{"compound": "AlIn2N5Y2", "space_group": "R-3m", "method": "HSE06", "computed smallest direct gap [eV]": 2.614}
{"compound": "GeSeSn2Te2", "space_group": "C2", "method": "r²SCAN", "computed smallest direct gap [eV]": 0.174}